Q: What does PET-MAD-S 1.6 (machine-learned potential) give for hexagonal Ru₃Rh [P6̄m2]?
A: The C44 is 117.8 GPa, the Poisson's ratio (Hill) is 0.278, the longitudinal wave speed cL in a polycrystal is 6.030 km/s, the S-wave velocity of the polycrystalline material is 3.343 km/s and the ΘD (elastic) is 464.9 K.

Q: What does DFT (PBE) give for orthorhombic MnCoPtNi [Pmmm]?
A: The net spin moment is 1.40 μB/atom.

Q: What does DFT (r2SCAN) give for monoclinic TaWPt₂Te₈ [P2/m] (remark: doubtful: it relaxed to a cell whose proportions differ from the given one's by over 8%)?
A: The formation enthalpy is -0.19 eV atom⁻¹.

Task: estimate the PBE+D3(BJ) result for trigonal ordered WS₀.₅Se₁.₅ [P3m1] (-0.75% biaxial strain in the (0001) plane).
Answer: strain energy per atom 1.788 meV/atom and average in-plane stress (tensile positive) -1.930 GPa

Task: estimate the PBE+U result for tetragonal ScV₂F₁₁ [I4/mcm].
Answer: net spin moment 0.14 μB/atom

Q: What does DFT (PBEsol) give for hexagonal Cu₂CdSn [P6̄m2] (-1.2% biaxial strain in the (11-20) plane)?
A: The mean atomic volume is 17.8 Å3/atom.

Task: estimate the DFT (r2SCAN) result for monoclinic YLuO₃ [P2₁/m].
Answer: mean atomic volume 12.9 Å3/atom

Q: What does DFT (PBEsol) give for orthorhombic LiLaMgAs₂ [Pmmm] (at 5 GPa)?
A: The mean atomic volume is 19.4 Å3/atom.

Q: What does DFT (PBEsol) give for FeAu2Ni [P4/mmm] (remark: not the ground state)?
A: The net spin moment is 0.95 μB/atom.

Q: What does MACE-MPA-0 (machine-learned potential) give for rhombohedral CaZrP₂ [R3̄m]?
A: The Hill-averaged shear modulus GH is 55.43 GPa, the VRH-averaged elastic modulus E is 134.1 GPa, the C11 is 154.0 GPa, the C12 is 34.30 GPa, the C13 is 45.87 GPa and the C33 is 132.6 GPa.

Q: What does MACE-MPA-0 (machine-learned potential) give for rocksalt magnesium selenide (-1.2% biaxial strain in the (111) plane)?
A: The strain energy per atom is 2.588 meV/atom and the average in-plane stress (tensile positive) is -1.696 GPa.

Q: What does DFT (LDA) give for hexagonal La2O3 [P-3m1] (-2% uniaxial strain along [0001])?
A: The theoretical band gap Eg is 3.66 eV.
Experiment gives unstrained La2O3 (P-3m1) a band gap of 6.0 eV (approximate).